Within r²SCAN with HSE06 band edges + a polaron self-interaction correction, the Sr_Al defect in ordered Sc₀.₁₂₅Al₀.₈₇₅N in Cm (ordered alloy, substitution at a 2a site surrounded by 4 nitrogen atoms on average 1.91 Å away, grown to best favour this substitution, with strontium and aluminum chemical potentials of -0.75 and -2.23 eV referenced to the pure elements) (remark: the host itself is unstable; the chemical potentials are unsure; not converged with the cell's size; not checked against measurements) is found to have a formation energy E_f of the defect with charge 0 for a Fermi level at the top of the valence band of 3.48 eV.
perovskite SrHfO₃ with 1 substitutional In_Hf and 1 interstitial H in 8 formula units (relaxed to zero stress, lowest-energy configuration sampled, SG P1) was studied in GGA-PBEsol (remark: not checked against measurements), where its theoretical VBM–CBM gap equals 4.01 eV.
Within HISS, missing O atom near the interface of amorphous HfO₂ with amorphous SiO₂ (1.5 Å from interface 1 on the amorphous SiO₂ side) (remark: one site in one model; shallow levels aren't counted; the carrier is trapped on other atoms nearby) is found to have an energetically favored charge state with the Fermi level at the top of the valence band of amorphous HfO₂ of 2 e and a stable charge state at the CBM of amorphous HfO₂ of -2 e.
Within HSE06 ΔSCF on r²SCAN geometries, the nearest metal to an H on metal at interstitial H (charge -1) in amorphous phase of In-Ga-Zn-O with 2:3:1 cation stoichiometry (remark: not checked against measurements; a learned potential made the glass; some sites aren't minima in HSE06; some sites include a lasting rearrangement of the glass; most sites probably have a lower form) is found to have a site-to-site variation (1σ) in the In 3d core-level shift across the 11 sites where the atom in question is In of 0.35 eV.
the SiO₂/4H-SiC(112̄0) interface with one nearby C atom replaced by Si (in 4H-SiC, 3.8 Å from interface 1, site coordinated by 4 Si) was studied in HSE06 (remark: one site in one model; this method missed its lab check), where its vertical +1-to-0 level measured from the valence band maximum of 4H-SiC equals 0.68 eV, its reorganization energy in the final charge state, q = +1 → 0 equals 0.39 eV, its vertical 0-to-+1 level measured from the valence band maximum of 4H-SiC equals -0.01 eV, its reorganization energy in the final charge state, q = 0 → +1 equals 0.30 eV and its configuration-coordinate difference ΔQ between the +1 and 0 charge states equals 1.1 amu^½ Å.
The B_N defect in BN (boron nitride) in F4̄3m (charge state 0, S = 1, approximately Cs symmetry) was studied in DD-PBE0 on HSE06 geometries (remark: the ground state is unsure), where its total net spin on boron atoms equals 1.53 electrons and its total net spin on nitrogen atoms equals 0.47 electrons.
Within optB88-vdW//rev-vdW-DF2, the reaction SiN(CH3)2* → N(CH3)2* + Si* on Sc/Si-terminated ScSi(010) (axes c < a < b) (remark: not checked against measurements) is found to have a reaction energy relative to isolated adsorbed species, without coadsorbate interactions of -0.50 eV.
Within PBEsol on HSE06 geometries, the (Ti_Hf–C_O) defect complex in baddeleyite-type hafnium(IV) oxide (charge -1, spin 1/2, on the O site with 4 Hf at a mean 2.20 Å, about C1 symmetry, nucleus: Ti with 6 O at 1.93 to 2.36 Å and 1 C at 1.98 Å, part of the defect, 1.98 Å from the atom with the most spin) (remark: not checked against measurements; this charge is never the stable one) is found to have a ⁴⁷Ti QCC of -54.8 MHz.